Computed values

| compound | functional | remark | E(substitutional Fe) − E(most stable Fe state there) [eV] | energy of the Fe–vacancy pair on the Cu lattice sites above the Fe ground-state configuration there [eV] |
|---|---|---|---|---|
| Fe diffusion in bulk fcc Cu | RPBE | the same calculation in r2SCAN missed its lab check | 0.00 | 0.99 |